Simulation summary

gas-phase reaction HfCl4 + Si(O)(OSiH3)2 → Hf(OSiCl(OSiH3)2)Cl3, second reactant: a molecular model of a silanone, which is an Si=O; surface modeled: silica
functional: ωB97X-D3(BJ)
Hf-Cl distance (reacting bond in the first reactant): 2.31 Å
Hf-Cl Mayer bond order (reacting bond in the first reactant): 1.17
Hirshfeld charge on the Hf in the first reactant: 0.66 e